Simulation summary

- I4 Na2 Sn1 in C2/m, monoclinic: r²SCAN net magnetic moment μ 0.00 Bohr magnetons per atom
- Ca4 Pt3 in P4/mmm, tetragonal: GGA-PBEsol net magnetic moment μ 0.00 Bohr magnetons per atom
- CuPt-ordered GaSb0.5As0.5: r²SCAN net magnetic moment μ 0.00 Bohr magnetons per atom
- Cl4 Cu1 Li3 in I4/mmm, tetragonal: r²SCAN+rVV10 net magnetic moment μ 0.00 Bohr magnetons per atom
- Nb2Au3Cd2 in I4/mmm: r²SCAN+rVV10 net magnetic moment μ 0.00 Bohr magnetons per atom
- NaCl-type HoAs: r²SCAN (remark: 4f moments left out) net magnetic moment μ 0.00 Bohr magnetons per atom
- rock salt ThC: r²SCAN net magnetic moment μ 0.00 Bohr magnetons per atom
- RaBaPt2 in P-6m2: r²SCAN net magnetic moment μ 0.00 Bohr magnetons per atom
- Ca1 Sn1 in Cmcm, orthorhombic: r²SCAN net magnetic moment μ 0.00 Bohr magnetons per atom
- BaCu2Ga in R-3m: r²SCAN net magnetic moment μ 0.00 Bohr magnetons per atom
- ilmenite-type LiAsO3: r²SCAN net magnetic moment μ 0.00 Bohr magnetons per atom
- Ba4 O12 Th1 Ti3 in R3m, rhombohedral: GGA-PBEsol net magnetic moment μ 0.00 Bohr magnetons per atom
- Ge1 Te3 Y1 in R-3, rhombohedral: optB86b-vdW net magnetic moment μ 0.00 Bohr magnetons per atom
- Al1 Si1 Te3 in P-31m, trigonal: optB86b-vdW net magnetic moment μ 0.00 Bohr magnetons per atom
- Cu2HgSiSe4 in Pmn21: r²SCAN net magnetic moment μ 0.00 Bohr magnetons per atom
- Li1 Na1 S1 in P6_3/mmc, hexagonal: r²SCAN+rVV10 net magnetic moment μ 0.00 Bohr magnetons per atom
- Cu1 H1 S1 in Pnma, orthorhombic: r²SCAN+D4 net magnetic moment μ 0.00 Bohr magnetons per atom
- Ca2 Cd2 Y1 in P4/mbm, tetragonal: r²SCAN net magnetic moment μ 0.19 Bohr magnetons per atom
- beta-BaZn2P2: HSE net magnetic moment μ 0.00 Bohr magnetons per atom
- Ag1 S1 in R3m, rhombohedral: r²SCAN net magnetic moment μ 0.00 Bohr magnetons per atom
- BiCuO2 in P21/m: GGA-PBEsol net magnetic moment μ 0.00 Bohr magnetons per atom
- Ca1 Cl6 Cs2 Ge1 in Fm-3m, cubic: r²SCAN+rVV10 net magnetic moment μ 0.00 Bohr magnetons per atom
- Bi1 Rh1 in Pnma, orthorhombic: r²SCAN net magnetic moment μ 0.00 Bohr magnetons per atom
- Ho2 In1 Tc1 in Fm-3m, cubic: r²SCAN (remark: 4f moments left out) net magnetic moment μ 0.00 Bohr magnetons per atom
- Ba1 Li4 Sn4 Te7 in P-3m1, trigonal: r²SCAN net magnetic moment μ 0.00 Bohr magnetons per atom
- KHCO2 in Imm2, orthorhombic: r²SCAN net magnetic moment μ 0.00 Bohr magnetons per atom
- GeAs2S in Pmn21: r²SCAN+rVV10 net magnetic moment μ 0.00 Bohr magnetons per atom
- Ge1 S4 Sr2 in P2_1, monoclinic: r²SCAN+rVV10 net magnetic moment μ 0.00 Bohr magnetons per atom
- Li2ZnGeO4 in I-4m2: r²SCAN net magnetic moment μ 0.00 Bohr magnetons per atom
- H2 Li1 P1 Se2 in C2/m, monoclinic: r²SCAN+D4 net magnetic moment μ 0.00 Bohr magnetons per atom
- Cu4 P10 Sn1 in R3m, rhombohedral: r²SCAN net magnetic moment μ 0.00 Bohr magnetons per atom
- Ga4 Na8 Ni3 in P-3m1, trigonal: r²SCAN+rVV10 net magnetic moment μ 0.00 Bohr magnetons per atom